Simulation summary

| Crystal | Space group | Case | Functional | Remark | Result |
|---|---|---|---|---|---|
| Hf2TaSi2 | #127 | element: Hf | r2SCAN, harmonic | - | r2SCAN rms vibrational amplitude of Hf per Cartesian direction at 298 K 0.056 Å |
| (201)-oriented Ca4Ni2RuC5 surface | #12 | - | r²SCAN | - | surface energy σ 1.11 J/m² |
| InSbTe3 | R3m | - | HSEsol | - | computed min. direct gap 0.86 eV; computed energy gap including spin-orbit interaction 0.07 eV; crystal density 6.59 g/cm3; decomposition energy (negative if stable) 29 meV atom⁻¹ |
| Ho2TeSe2 | Fddd | - | HSE06 | - | formation energy -1.97 eV per atom |
| B | Pnnm | - | a photodiode's simulation (drift-diffusion, with HSE06's gap and AMSET on r2SCAN's bands) | - | efficiency-bandwidth product 0.00 GHz; QE (λ = 580 nm) 0.00 % |
| NbWB | #63 | wavelength: 555, thickness: 200 | PBEsol | - | CIE b* 4; chroma 4; total solar absorptance of a smooth, flat surface 42 %; daylight transmittance at a film thickness of 200 nm 0.00 %; width of the energy window where the principal components of Re ε differ in sign 0.00 eV; ΔR between polarizations at 555 nm 2 points |
| HoNiCu4 | #187 | - | PBEsol | - | shear elastic modulus 61 GPa; Young's modulus of elasticity 159 GPa |
| (110)-oriented Mg6Ge2Si surface | #71 | - | r²SCAN | - | surface energy σ 0.66 J/m² |
| SrIn2P2 | P63/mmc | - | Boltzmann equation in the hybrid HSE06 | - | relative coherence contribution to the lattice thermal conductivity at 300 K (BTE, HSE06) 1.34 %; ratio of largest to smallest principal lattice thermal conductivity at 300 K from the phonon Boltzmann equation at the HSE06 level 1.47; lattice thermal conductivity along the least conductive direction at 300 K (BTE, HSE06) 5.23 W/m-K; HSE06-BTE average phonon linewidth normalized by frequency at 300 K 1.34 %; HSE06-BTE ⟨κl⟩ at 300 K 6.88 W/m-K; HSE06 mean lattice thermal conductivity κ_lat at 300 K including boundary scattering in 20 nm grains 2.21 W/m-K |
| PuAl3 | #221 | - | r²SCAN | - | volume per atom 19.3 Å3/atom |
| PrFe4B4 | #86 | - | r2SCAN+DMFT at 600 K with a fixed double counting | 4f levels left out | DMFT-calculated visible light transmission (VLT) through a 10 nm metal layer 25 %; computed paramagnetic-state gap in the dynamical mean-field theory calculation of optical properties 0.0 eV; DMFT optical spectral weight below 0.5 eV relative to band theory 102 %; optical absorption coefficient α at λ = 5000 nm (DMFT) 13.7 per μm; DMFT reflectance at 5000 nm 70 %; solar absorptance αs of a planar surface (DMFT) 45.6 % |
| ScInS3 | #36 | - | HSE06+D3 | - | computed VBM–CBM gap 2.61 eV |